DFT results

crystal  symmetry  system  method  remark  result  measured
TiCu6Al6  Immm  -  PET-OMat-S (machine-learned potential)  -  Voigt–Reuss–Hill shear modulus 64.94 GPa; isotropic Young's modulus in the Voigt–Reuss–Hill (VRH) scheme 164.4 GPa; VRH Poisson's ratio 0.265; longitudinal wave speed cL in a polycrystal 6.109 km s⁻¹; transverse elastic wave velocity in the polycrystal 3.453 km s⁻¹; Debye temperature from elastic wave velocities 476.0 K  -
Ti10PdPt  C2/m  -  EAM (force field)  -  average volume per atom 17.4 Å³/atom  -
Mg2SSe5Zn4  No. 8  -  PET-MAD-S 1.6 (machine-learned potential)  -  lowest optical-branch frequency at the BZ center (negative for an imaginary mode) 56.55 cm^-1  -
L10 CoPt  No. 123  under biaxial strain of -1.5% in the (001) plane  HSE03  doubtful  strain energy 3.001 meV/atom  -
germanium ditelluride  No. 205  -  r2SCAN  -  bulk elastic modulus 37 GPa  -
Al3Ni2  No. 139  -2.4% [100] uniaxial strain  PBEsol+DMFT  -  highest long-lived on-site d-electron moment in the paramagnetic (PM) phase 0.020 Bohr magnetons; maximum equal-time d-shell moment 0.927 Bohr magnetons; quasiparticle mass enhancement 1.102  -
CoGaNiPt  No. 129  -  PBEsol  without LO-TO splitting  highest phonon wavenumber at q = 0 (without LO–TO splitting) 261 cm^-1  -
Ag3Pt  No. 139  -  HSE06  -  ΔEf -0.01 eV/atom  -
Sr2TeSe  P4/mmm  -  evGW0@r2SCAN  -  computed minimum vertical band gap 2.152 eV  -
low cristobalite (silicon(IV) oxide)  -  -  PBEsol  -  ΔEf -2.77 eV/atom  formation enthalpy -909.5 kJ/mol (α-cristobalite, 298 K)
Co4Cu3Ni5  No. 25  -  r2SCAN  -  a-axis lattice constant 3.442 Å; unit-cell edge length b 3.569 Å; c 10.68 Å; mass per unit volume 9.107 g/cm3; average nearest-neighbor distance 2.462 Å; minimum first-shell coordination distance d_min of Co 2.437 Å  -
GeIr  No. 194  -  RPA@r2SCAN  -  total-energy difference E − E_Pnma 69.20 meV/atom  -
BaCaO7V2  No. 5  -  PET-OMAD-S (machine-learned potential)  without LO-TO splitting  highest phonon wavenumber at q = 0 (without LO–TO splitting) 892 cm^-1  -
rock-salt scandium monophosphide  No. 225  -  r2SCAN  -  electronic DOS in a window of about ±0.2 eV centered on the Fermi energy 0.102 states/eV per atom; Voigt–Reuss–Hill shear modulus 70.11 GPa; isotropic Young's modulus in the Voigt–Reuss–Hill (VRH) scheme 171.2 GPa; second-order elastic constant C11 228.1 GPa; second-order elastic constant C12 39.63 GPa; second-order elastic constant C44 57.44 GPa  -
Pd2TeSeO6  Cm  -1% uniaxial strain along [010]  HSE06  -  computed E_gap 2.54 eV  -
Al2MnPt4V  No. 99  shear strain of +1.5% between the [100] and [001] directions  PBEsol  -  total magnetic moment per atom 0.00 Bohr magnetons per atom  -
hydrogen chloride  No. 225  P = 1.5 GPa  SCAN  -  computed E_gap 0.00 eV  -
Cu4CdHgBr8  Amm2  -  SCAN+rVV10  -  harmonic mean of the directional hole effective masses 0.857 mₑ  -
Pt5SnP  P4/mmm  -  GAM  -  electronic DOS in a window of about ±0.2 eV centered on the Fermi energy 0.376 states/eV per atom  -
Cu3FeNi3  No. 160  -  PBEsol  -  mass per unit volume 9.212 g/cm3; average nearest-neighbor distance 2.459 Å; a-axis lattice constant 2.482 Å; c 42.84 Å; mean distance between the copper site and the 12 closest atoms 2.499 Å  -
In3AlP3Sb  Pm  -  PBEsol  -  ΔEf -0.18 eV/atom  -
Cd6Ni  No. 166  -  PBEsol  -  computed E_gap 0.00 eV  -
Ca2CuGe2  C2/m  +1% uniaxial strain along [100]  PBEsol  -  average volume per atom 20.8 Å³/atom  -
K2SrBe2F8  R-3m  -  PBEsol  -  computed minimum vertical band gap 7.366 eV  -
O8Ru3Ta  No. 148  -  SevenNet-0 (machine-learned potential)  -  second-order elastic constant C44 89.88 GPa; VRH Poisson's ratio 0.351; longitudinal wave speed cL in a polycrystal 6.578 km s⁻¹; transverse elastic wave velocity in the polycrystal 3.149 km s⁻¹; Debye temperature from elastic wave velocities 486.1 K  -
AuCd3Sr4  No. 25  -  PBEsol  doubtful: it relaxed to a cell whose proportions differ from the given one's by over 8%  ΔEf -0.39 eV/atom  -
Cs2PbTe2  No. 72  (001) plane strained biaxially by +2.4%, remaining dimensions unchanged  r2SCAN+rVV10  -  computed minimum vertical band gap 1.887 eV  -
CrZn3  No. 139  in the ferromagnetic phase  r2SCAN  doubtful  average volume per atom 14.2 Å³/atom  -
TlInS  C2/m  -  PBEsol  -  ΔEf -0.31 eV/atom  -
Pt4Rh5  No. 139  -  N12  doubtful: it includes the strain energy of another functional's geometry  ΔEf -0.01 eV/atom  -
Mg2O7SrTi2  No. 8  ordered Cm structure with 50% unlike-atom pairs  HSE06  -  total energy with respect to the Imm2-ordered phase 99.64 meV/atom  -
Br6In2RbY  No. 146  under biaxial strain of +1.6% in the (10-10) plane  revPBE0  -  computed minimum vertical band gap 4.960 eV  -